orthorhombic In2PdBa3 (Pnma)
functional: r2SCAN
shear modulus of elasticity: 6.2 GPa
E-modulus: 17 GPa

cubic InAuTi6 (Pm-3)
functional: PBEsol
shear modulus of elasticity: 70 GPa
E-modulus: 179 GPa